* amorphous SiO2 film with Mo(110) top and bottom electrodes and 1.8 × 10¹⁴ cm⁻² of extra oxygen, interstitial F (1.7 Å into the amorphous SiO2 from the electrode's outer plane; nearest its centre are F at 0.0 Å, Mo at 2.1 Å and Mo at 2.1 Å) in a stack: PBEsol on r²SCAN geometries (remark: atoms' shifts narrowly missed their lab check; one small model of the interface; the stack has a lower, rebuilt form) defect-induced initial-state Mo 3d CLS of a single atom at 3.3 Å from the centre of the defect 0.00 eV, defect-induced initial-state Si 2p CLS of a single atom at 3.3 Å from the centre of the defect -0.03 eV, change in O 1s binding energy on introducing the defect (initial-state model, 2-atom average at 3.4 Å from the defect centre) -0.05 eV, defect-induced initial-state Mo 3d CLS of a single atom at 3.5 Å from the centre of the defect 0.01 eV, defect-induced initial-state O 1s CLS of a single atom at 3.7 Å from the centre of the defect -0.03 eV, change in Si 2p binding energy on introducing the defect (initial-state model, 2-atom average at 3.8 Å from the defect centre) -0.01 eV